{"compound": "face-centered cubic rhodium metal", "method": "GGA-PBE", "elastic constant C44 [GPa]": 182.1, "Poisson's ratio (Hill average)": 0.251, "longitudinal speed of sound in a polycrystal [km/s]": 6.127, "transverse speed of sound in a polycrystal [km/s]": 3.531, "elastic Debye temperature [K]": 482.0, "experiment": "C44 184 GPa (single crystal), Poisson's ratio 0.27, longitudinal speed of sound 6.194 km/s (298 K), transverse speed of sound 3.64 km/s, Debye temperature 480 K (low-temperature value)"}
{"compound": "HgZnS2", "space_group": "P63mc", "system": "+2.25% uniaxial strain along [1-100]", "method": "r²SCAN", "hole mass (harmonic mean over directions) [m_e]": 0.278, "energy relative to the unstrained cell [meV/atom]": 2.067, "uniaxial stress, positive in tension [GPa]": 1.309}
{"compound": "Co₂GaSn", "space_group": "P4/mmm", "system": "under an applied pressure of 6 GPa", "method": "SevenNet-l3i5 (machine-learned potential)", "remark": "doubtful: it relaxed to a cell whose proportions differ from the given one's by over 8%", "volume [Å³/atom]": 13}
{"compound": "w-indium(III) nitride", "method": "HSE", "theoretical smallest direct gap [eV]": 0.745, "experiment": "band gap 0.7 eV (300 K, direct)"}